Computed values

Formula  Space group  Functional  B_0 [GPa]
lead aluminum oxide PbAl₄O₇  C2/c, no. 15  r2SCAN  117